Task: estimate the DFT (PBEsol) result for Ca3Fe2CuO8 (Pmmm).
Answer: energy of formation -1.99 eV per atom